Calculated properties

Ba4NiTc2O12 (space group R-3m) by HSE06 hybrid DFT -> calculated lowest direct bandgap 2.35 eV
CoPdPt intermetallic (space group No. 12) by r2SCAN meta-GGA -> calculated bandgap energy 0.00 eV
BaSbS₂F (space group No. 129) by r2SCAN meta-GGA -> electron DOS mass mde 1.1 mₑ, CB effective density of states at 300 K 3.1e+19 per cm³, energy offset of the second conduction band from the first 0.00 eV, mh* 0.14 mₑ, mdh* 0.97 mₑ, Nv at 300 K 2.4e+19 per cm³
RbTcO₂F₄ (space group No. 113) by r2SCAN+rVV10 -> electron DOS mass mde 31 mₑ, CB effective density of states at 300 K 4.4e+21 per cm³, energy offset of the second conduction band from the first 0.00 eV, mh* 35 mₑ, mdh* 29 mₑ, Nv at 300 K 3.9e+21 per cm³